DFT results

Calculations on V_As near the interface of coherently strained In0.5Al0.5As on In0.5Ga0.5As(001) (3.7 Å into the In0.5Ga0.5As from interface 1, at a site bonded to 2 Ga + 2 In) with HSE (remark: one site in one model; one charge is only metastable; the defect moves or rebonds away from this site; not converged with the cell's size; this method missed its lab check) yield an ε(-2/-3) − E_VBM, In0.5Al0.5As of 1.21 eV and an E_CBM(In0.5Al0.5As) − ε(-2/-3) of 0.12 eV.